First-principles data

compound, symmetry, theory, calculated density [g/cc]
trigonal Gd2Ge2WSiO12, No. 149, r²SCAN+U, 6.77